Simulation summary

According to r2SCAN on PBEsol geometries, Ta₂₄Ti₃₆N₄₀ as a non-crystalline solid (prepared by the melt-quenching technique) (remark: a learned potential made the glass) has an approximate fraction of the projected DOS at the Fermi energy on Ta atoms of 36 %, an approximate fraction of the projected DOS at the Fermi energy on Ti atoms of 58 % and an approximate fraction of the projected DOS at the Fermi energy on N atoms of 7 %. At the r2SCAN on PBEsol geometries level, randomly placed S atoms on N sites in TiN in Fm-3m (2.9 per 100 lattice sites, or 6% of the N sites) shows an approximate relative contribution of titanium to the PDOS at E_F of 89 %, an approximate relative contribution of nitrogen to the PDOS at E_F of 10 % and an approximate relative contribution of sulfur to the PDOS at E_F of 1 %. At the r2SCAN on PBEsol geometries level, Ti₄₅W₃₀N₂₅ as a non-crystalline solid (prepared by the melt-quenching technique) (remark: its elements have begun to separate, so it may depend on the cell's size; a learned potential made the glass) shows an approximate fraction of the projected DOS at the Fermi energy on Ti atoms of 59 %, an approximate fraction of the projected DOS at the Fermi energy on W atoms of 38 % and an approximate fraction of the projected DOS at the Fermi energy on N atoms of 3 %. At the r2SCAN on PBEsol geometries level, Ti₅₄Al₃₆N₁₀ as a non-crystalline solid (prepared by the melt-quenching technique) (remark: a learned potential made the glass) shows an approximate fraction of the projected DOS at the Fermi energy on Ti atoms of 96 %, an approximate fraction of the projected DOS at the Fermi energy on Al atoms of 3 % and an approximate fraction of the projected DOS at the Fermi energy on N atoms of 1 %. At the r2SCAN on PBEsol geometries level, Mo₆₀Si₁₅O₂₅ as a non-crystalline solid (prepared by the melt-quenching technique) (remark: a learned potential made the glass) shows an approximate fraction of the projected DOS at the Fermi energy on Mo atoms of 94 %, an approximate fraction of the projected DOS at the Fermi energy on Si atoms of 1 % and an approximate fraction of the projected DOS at the Fermi energy on O atoms of 4 %. According to r2SCAN on PBEsol geometries, randomly distributed Cu_Hf substitutional defects in hafnium mononitride in No. 225 (defect-to-lattice-site ratio 2.9:100, corresponding to 6% of the hafnium positions) has an approximate relative contribution of hafnium to the PDOS at E_F of 81 %, an approximate relative contribution of nitrogen to the PDOS at E_F of 17 % and an approximate relative contribution of copper to the PDOS at E_F of 2 %. According to r2SCAN on PBEsol geometries, Ta₇₂C₁₈N₁₀ as a non-crystalline solid (prepared by the melt-quenching technique) (remark: a learned potential made the glass) has an approximate fraction of the projected DOS at the Fermi energy on Ta atoms of 96 %, an approximate fraction of the projected DOS at the Fermi energy on C atoms of 3 % and an approximate fraction of the projected DOS at the Fermi energy on N atoms of 2 %. According to PBEsol, randomly distributed Mn_Cu substitutional defects in copper in No. 225 (defect-to-lattice-site ratio 2.9:100, initial spin moments aligned parallel) (remark: from only two cells) has an approximate relative contribution of copper to the PDOS at E_F of 90 % and an approximate relative contribution of manganese to the PDOS at E_F of 10 %. At the r2SCAN on PBEsol geometries level, Ta₅₄Al₃₆N₁₀ as a non-crystalline solid (prepared by the melt-quenching technique) (remark: a learned potential made the glass) shows an approximate fraction of the projected DOS at the Fermi energy on Ta atoms of 93 %, an approximate fraction of the projected DOS at the Fermi energy on Al atoms of 5 % and an approximate fraction of the projected DOS at the Fermi energy on N atoms of 2 %. At the r2SCAN on PBEsol geometries level, Ta₆₀Ti₁₅N₂₅ as a non-crystalline solid (prepared by the melt-quenching technique) (remark: a learned potential made the glass) shows an approximate fraction of the projected DOS at the Fermi energy on Ta atoms of 76 %, an approximate fraction of the projected DOS at the Fermi energy on Ti atoms of 21 % and an approximate fraction of the projected DOS at the Fermi energy on N atoms of 3 %. At the r2SCAN on PBEsol geometries level, amorphous Ta36Si24C40 (melt-quenched) (remark: some light atoms bonded to each other; a learned potential made the glass) shows an approximate fraction of the projected DOS at the Fermi energy on Ta atoms of 79 %, an approximate fraction of the projected DOS at the Fermi energy on Si atoms of 8 % and an approximate fraction of the projected DOS at the Fermi energy on C atoms of 13 %. At the r2SCAN on PBEsol geometries level, randomly distributed F_Rh substitutional defects in rhodium aluminide in No. 221 (defect-to-lattice-site ratio 6.1:100, corresponding to 12% of the rhodium positions) (remark: many defects may have changed form on relaxing) shows an approximate relative contribution of rhodium to the PDOS at E_F of 90 %, an approximate relative contribution of aluminum to the PDOS at E_F of 8 % and an approximate relative contribution of fluorine to the PDOS at E_F of 2 %. According to r2SCAN on PBEsol geometries, randomly distributed Ga_Si substitutional defects in nickel monosilicide in No. 62 (defect-to-lattice-site ratio 12.0:100, corresponding to 24% of the silicon positions) (remark: a cell changed shape, which a film might not allow) has an approximate relative contribution of nickel to the PDOS at E_F of 80 %, an approximate relative contribution of silicon to the PDOS at E_F of 13 % and an approximate relative contribution of gallium to the PDOS at E_F of 7 %. At the r2SCAN on PBEsol geometries level, Ta₄₈N₁₂O₄₀ as a non-crystalline solid (prepared by the melt-quenching technique) (remark: not fully relaxed; a learned potential made the glass) shows an approximate fraction of the projected DOS at the Fermi energy on Ta atoms of 91 %, an approximate fraction of the projected DOS at the Fermi energy on N atoms of 3 % and an approximate fraction of the projected DOS at the Fermi energy on O atoms of 7 %. At the PBEsol level, randomly placed interstitial O atoms in CoSi in P213 (6.2 per 100 lattice sites, begun with parallel moments) shows an approximate relative contribution of cobalt to the PDOS at E_F of 92 %, an approximate relative contribution of silicon to the PDOS at E_F of 5 % and an approximate relative contribution of oxygen to the PDOS at E_F of 3 %. At the r2SCAN on PBEsol geometries level, randomly placed Ga atoms on Si sites in CoSi2 in Fm-3m (2.9 per 100 lattice sites, or 4% of the Si sites) shows an approximate relative contribution of cobalt to the PDOS at E_F of 77 %, an approximate relative contribution of silicon to the PDOS at E_F of 20 % and an approximate relative contribution of gallium to the PDOS at E_F of 3 %.